First-principles data

Q: What does HSE06 hybrid DFT give for Ga-site Au (AuGa) in zincblende GaP [F-43m, cubic] (ground-state configuration in each charge state) (remark: the spin is unsure; not checked against measurements)?
A: The ΔEf (q = 0) at a hydrostatic volume change ΔV/V0 = -1.5% is 22 meV, the ΔEf (q = 0) at a hydrostatic volume change ΔV/V0 = +1.5% is -22 meV, the change in defect formation energy at -2% biaxial strain in the (001) plane, most favorable orientation, charge state 0 is -109 meV, the change in defect formation energy at +2% biaxial strain in the (001) plane, most favorable orientation, charge state 0 is -116 meV, the E_form(ε = -1%) − E_form(ε = 0), uniaxial σ ∥ [110], q = 0, lowest-energy orientation is -14 meV and the E_form(ε = +1%) − E_form(ε = 0), uniaxial σ ∥ [110], q = 0, lowest-energy orientation is -65 meV.

Task: estimate the r2SCAN on r2SCAN+rVV10 geometries result for 2H-WS2 (P63/mmc) with F on 2.08% of the S sites (7.7×10²⁰ cm⁻³) (bulk layered crystal, periodic array of neutral dopants, at the undoped r2SCAN+rVV10 lattice, site symmetry m, no spin-orbit coupling) (remark: not checked against measurements; another form is close in energy, and other methods may prefer it).
Answer: energy of the electron valley a fraction 0.25 from K toward H, referenced to the CBM, undoped host 0.169 eV and change upon doping in the energy offset from the CBM of the conduction valley at fractional position 0.25 on the path from K to H 0.013 eV

Q: What does HSE06 (partly with r2SCAN force constants) + T-matrix and Boltzmann transport give for W on Si's site in zinc-blende GeSi [F-43m] (ordered model, charge -1, 1 unpaired electron, no free-carrier scattering) (remark: the same calculation in r2SCAN missed its lab check on dopants that give free carriers; leaves out scattering by the defect's spin or reorientation; from a small supercell, whose images affect the defect strongly; the real, disordered material conducts heat much less well; the force constants are rough)?
A: The lattice heat conductivity for 1 × 10¹⁷ defects per cubic centimetre at 300 K is 131 W m⁻¹ K⁻¹, the lattice thermal conductivity at 300 K for a defect concentration of 1 × 10¹⁸ cm⁻³ is 119 W m⁻¹ K⁻¹, the lattice thermal conductivity at 300 K for a defect concentration of 1 × 10¹⁹ cm⁻³ is 80.8 W m⁻¹ K⁻¹, the kph (300 K, defect conc. 1e20 cm⁻³) is 35.1 W m⁻¹ K⁻¹ and the 300 K lattice thermal conductivity at a defect density of 1E21 cm-3 is 11.2 W m⁻¹ K⁻¹.

Task: estimate the r2SCAN ΔSCF on r2SCAN+rVV10 geometries result for a surface O atom (bonded to H and Si, and to Co of the adsorbate; level with the adsorbate-free surface's top heavy atom) beside the adsorbed product of the step O-H* + Co(iPr-amd)2 → O-Co(iPr-amd)* + HiPr-amd (iPr-amd = N,N'-diisopropylacetamidinato) on α-cristobalite SiO2(101) with 4.9 single silanols per nm² (coverage 0.61 per nm²) (remark: its lab check passed, but had no case like this; the product may have lower forms).
Answer: O 1s binding energy (referenced to the vacuum level of the adsorbate-free surface, calibrated to one measured line) 539.16 eV, binding energy offset of the oxygen 1s photoemission peak from the substrate's own peak 1.19 eV, O 1s CLS in the initial-state approximation, relative to the substrate peak 1.09 eV and core-hole screening contribution to the O 1s BE shift relative to the substrate signal 0.10 eV

Q: What does r2SCAN meta-GGA give for substitutional Al on an Ga site with added H near the amorphous Al2O3/amorphous InGaZnO4 interface (2.6 angstroms inside the InGaZnO4 (amorphous) from interface 2) (remark: one site in one model; not checked against measurements)?
A: The detachment energy of hydrogen as a free atom when the Fermi level lies at the valence band edge of amorphous InGaZnO4 is 4.86 eV, the binding energy with respect to atomic H (positive = exothermic binding) at EF = EV + Eg/2 of amorphous InGaZnO4 is 4.10 eV and the hydrogen binding energy (positive when bound, relative to the free atom) for EF at the bottom of the conduction band of amorphous InGaZnO4 is 3.34 eV.

Q: What does r2SCAN on HSE06 geometries give for an Os substitutional (OsC) in cubic diamond (C) (charge -1, spin 1/2, about C3v symmetry, nucleus: Os with 12 C at 1.82 to 2.59 Å, part of the defect and with the most spin) (remark: transition-metal guests' couplings missed their lab check; the orbital term is left out, and may be large; the isotropic part lacks core polarization; in a test radical the isotropic part was over 25% off the all-electron value)?
A: The axial part b of the ¹⁸⁹Os hyperfine interaction (A∥ = a_iso + 2b) is 139 MHz.

Task: estimate the HSE06 hybrid DFT result for a Si3≡Si• dangling bond near the HfO2/Si(001) interface (0.6 Å into the Si from interface 1, the upper (001) face of Si against HfO2, total charge 0, reaction: Si-H + HF → Si-F + H2) (remark: one path at one site in one model; an end point may not be fully relaxed; the path dips below its end; not checked against measurements).
Answer: EFS − EIS -0.38 eV

Task: estimate the r2SCAN meta-GGA result for Al on Ga's site next to B on Ga's site in wurtzite GaN [P63mc] (charge +1, Cs symmetry, local vibrational mode: the 3rd highest of 10 found about its light atoms, mostly of atoms other than the defect's B and Al) (remark: further local modes may be missing).
Answer: fractional contribution to the kinetic energy of the mode from one nitrogen atom located 1.54 Å from the defect boron 0.32, kinetic energy distribution (KED) fraction for the more strongly contributing of 2 N atoms located 1.53 Å from the defect B 0.31 and proportion of the vibrational mode's kinetic energy carried by an N neighbour 1.53 Å away from the B of the defect (lesser share of 2 such neighbours) 0.30

Q: What does harmonic transition-state theory on RPBE//rev-vdW-DF2 give for the reaction Rh(C2H4)2(acac)* → Rh(CH3C(O)CHC(CH2)O)(C2H4)2* + H* on Rh(111) precovered with 5.1 C2H5 per nm² (1.57 nm² cell, acac: acetylacetonate) (remark: the barrier may be too high, as the path starts above the reactants' lowest state; may be too fast, as any rise to the separated fragments isn't counted)?
A: The log10 of the unblocked reaction probability per gas-surface encounter at 300 °C (no blocking by the layer) is -30.1.

Task: estimate the harmonic transition-state theory on RPBE//rev-vdW-DF2 result for Ni(tmeda)Cl2* + AlH(CH3)2* → Ni(tmeda)Cl* + AlH(CH3)2Cl* on the Al-terminated NiAl(100) surface (tmeda: tetramethylethylenediamine) (remark: a bond is so stretched that an adsorbate may be little more than its pieces; the barrier may be far too high, as the path may not begin at the reactant's lowest pose; only an estimate, as no saddle converged).
Answer: log10(k_rev/s⁻¹) at 300 °C, per site at unit coverages 7.2

Q: What does r2SCAN-D4//ωB97X-D3(BJ) give for bond scission in a free SbH2(NiPr2) molecule to form SbH2 and NiPr2 (remark: not checked against measurements)?
A: The D_0 is 1.70 eV.

Q: What does PBEsol on HSE06 geometries give for Sn-site vanadium in rutile SnO2 (charge 0, spin 1/2, about D2h symmetry, nucleus: Sn with 6 O at 2.06 to 2.08 Å, 3.7 Å from the atom with the most spin, mean of 4 alike) (remark: the isotropic part lacks core polarization)?
A: The isotropic component of the tin-119 hyperfine tensor is -6.99 MHz and the ¹¹⁹Sn dipolar hyperfine coupling T (A∥ = a_iso + 2T) is -3.21 MHz.